Simulation summary

Formula & Symmetry & System & Functional & Remark & Theoretical lowest direct band-gap energy E$_{dir}$ [eV] & lab value \\
\hline
AgBr & #225 & using the AgCl cell parameters & r2SCAN+D3(BJ) & - & 3.816 & unstrained AgBr (phase not stated): smallest direct gap = 4.44 eV (4.2 K, exciton peak plus binding energy, optical absorption) \\
Na$_{2}$CdSiO$_{4}$ & #20 & - & HSE06@PBE & - & 4.203 & - \\
Pb3Sn2S4Se & Cm & - & HSEsol & - & 0.392 & - \\
MgZnAl4Te8 & F-43m & - & HSE06@PBE & - & 1.399 & - \\
CdInGaSe$_{4}$ & #82 & - & PBE+SOC & - & 1.083 & - \\
Sb$_{2}$SeTe$_{2}$ & - & sheet, both in-plane lattice constants changed by +2.4% & HSE06@PBE & - & 1.148 & - \\
matlockite-type BaFCl & - & - & AM05 & - & 5.406 & - \\
LaAgTi2O6 & P4/mmm & - & HSE03 & - & 3.351 & - \\
ordered InSe$_{0.125}$S$_{0.125}$Te$_{0.75}$ & #35 & +2% [001] uniaxial strain & PBE0 & - & 1.188 & - \\
cubic GaAs & - & ε$_{biax}$ = +1.5% in the (001) plane & GW (G0W0 from PBE) & - & 1.099 & unstrained GaAs (zincblende, F-43m): band gap = 1.42 eV (298 K) \\
beta-Ge$_{3}$N$_{4}$ & - & - & HSE06@PBE & - & 3.297 & - \\
LiCl & #139 & - & DFT-LDA & - & 5.828 & LiCl (NaCl structure, Fm-3m): band gap = 9.4 eV \\
Sr$_{3}$PCl$_{3}$ & #221 & using the Ca$_{3}$PCl$_{3}$ cell parameters & GW (G0W0 from PBE) & - & 1.930 & - \\
ordered Ca$_{2}$AlTa$_{0.5}$Nb$_{0.5}$O$_{6}$ & #139 & - & HSE06@PBE & - & 3.309 & - \\
LuGa$_{2}$AlO$_{6}$ & #8 & - & HSE06@PBE & doubtful: the pseudopotential, basis or grid may have caused an error & 5.076 & - \\
ordered Ge$_{0.5}$Si$_{0.5}$O$_{2}$ & #65 & ε$_{biax}$ = -0.8% in the (001) plane & r2SCAN meta-GGA & - & 4.000 & - \\
ordered Mg$_{0.25}$Cd$_{0.5}$Zn$_{0.25}$S & #6 & ε$_{biax}$ = +2.4% in the (001) plane & HSE06@PBE & - & 2.527 & - \\
MoTe$_{2}$ & - & sheet & HSE06@PBE & - & 1.741 & - \\
ordered Ge$_{1.5}$Si$_{1.5}$N$_{4}$ & #174 & ε$_{biax}$ = -0.75% in the (0001) plane & HSE06@PBE & - & 4.745 & - \\
ScInN2 & P3m1 & - & GW (G0W0 from PBE) & - & 2.149 & - \\
CdIn$_{2}$Se$_{4}$ & #227 & using the CdIn$_{2}$S$_{4}$ cell parameters & GGA-PBE & - & 0.938 & unstrained CdIn2Se4 (pseudocubic, P-42m): smallest direct gap = 1.72 eV (300 K, optical) \\
Li$_{2}$NbBiO$_{6}$ & #148 & ε$_{biax}$ = +1.5% in the (0001) plane & GGA-PBEsol & - & 1.385 & - \\
ZnSiN$_{2}$ & #156 & ε$_{biax}$ = +0.75% in the (0001) plane & GW (G0W0 from PBE) & - & 1.455 & - \\
ordered GaSe$_{0.5}$S$_{0.5}$ & - & sheet, both in-plane lattice constants changed by +3% & HSE06@PBE & - & 2.307 & - \\